1. reaction cyclo[CH(SiH3)CHCHCHCH]* → cyclo[CH(SiH2)CHCHCHCH]* + H* on Si-terminated hexagonal MoSi2(10-11): rev-vdW-DF2 (remark: the saddle is mainly another motion than the bond's breaking) transition-state Si–H bond length for the bond being broken 1.59 angstrom, abs(ν<sub>imag</sub>) at the TS, rigid slab 79 cm⁻¹, Bader charge on the adsorbate in the transition state (net) -1.18 e, ZPE correction to the forward barrier -0.03 eV
2. the reaction cyclo[CH(SiH3)CHCHCHCH]* → cyclo[CH(SiH2)CHCHCHCH]* + H* on Si-terminated C49-TiSi2(021) (axes a < c < b): rev-vdW-DF2 transition-state Si–H bond length for the bond being broken 2.22 angstrom, abs(ν<sub>imag</sub>) at the TS, rigid slab 210 cm⁻¹, Bader charge on the adsorbate in the transition state (net) -1.75 e, ZPE correction to the forward barrier -0.02 eV
3. dissociation of adsorbed SiH<sub>2</sub>I into adsorbed SiHI and H on Mo(110): rev-vdW-DF2 transition-state Si–H bond length for the bond being broken 1.85 angstrom, abs(ν<sub>imag</sub>) at the TS, rigid slab 397 cm⁻¹, Bader charge on the adsorbate in the transition state (net) -0.62 e, ZPE correction to the forward barrier -0.08 eV